DFT results

At the PBEsol level, Ca2CuO3 [Immm] (-1% uniaxial strain along [100]) shows a DOS near EF (about ±0.2 eV) of 0.116 states/eV per atom, an E(ε) − E(0) of 0.669 meV atom⁻¹ and a uniaxial stress (+ tensile, − compressive) of -1.788 GPa.

At the HSE06 level, ordered VW0.5Mo0.5 [Fm-3m, cubic] shows a DOS near EF (about ±0.2 eV) of 0.674 states/eV per atom and an avg. Fermi velocity vF of 6.612 10⁵ m/s.